{"compound": "Y6CoBr10", "space_group": "P-1", "system": "(001) facet, 8.4 Å film", "method": "DFT (PBEsol)", "highest spin moment of any atom [Bohr magnetons]": 0.057}
{"compound": "PdNi2Ge2Si", "space_group": "P4mm", "system": "neutral Ge vacancy (next to 4 Ni, 4 Pd and 1 Si), 24-atom cell, from the pure elements", "method": "DFT-LDA", "remark": "doubtful: it includes the strain energy of another functional's geometry", "formation enthalpy [eV]": 0.5}